DFT results

Ga3NbTi4 (space group I4/mcm, no. 140) by hybrid DFT (HSE06) -> computed electronic band gap 0.0 eV
Al2C2Hf3Nb (space group P3m1, no. 156), (11-20) surface plane, 6.4 Å thick by HISS -> computed electronic band gap 0.0 eV
Ni2AuZn (space group P4/mmm) by HISS (remark: doubtful: the cell isn't fully relaxed) -> computed electronic band gap 0.0 eV
V5Cr3, (110) film, about 8 Å thick, with Ti for the outermost Cr by hybrid DFT (HSE06) -> computed electronic band gap 0.0 eV
CuGaY2 (space group P4/mmm, no. 123), (110) surface plane, 4.9 Å thick by hybrid DFT (HSE06) -> computed electronic band gap 0.0 eV
Pt5Ti, thin film exposing the (100) face, ca. 10 Å thick, outermost platinum exchanged for iridium by DFT (r2SCAN) -> computed electronic band gap 0.0 eV
La4Zr3ScBi2Sb2 (space group C2) by hybrid DFT (HSE06) -> computed electronic band gap 0.0 eV
GeBi2S2Te2 (space group R3m), sheet, 1 layer by HSE12s -> computed electronic band gap 1.2 eV